First-principles data

Task: estimate the HSE06 result for aluminum at an interstitial site in HfZrO₄ [P1̄, triclinic] (ordered phase of the alloy).
Answer: shortest Al–O bond length, q = 0 1.85 Å and shortest Al–O bond length, q = -1 1.93 Å

Task: estimate the HSE06 result for aluminum at an interstitial site in ferroelectric orthorhombic HfO₂.
Answer: shortest Al–O bond length, q = -3 1.84 Å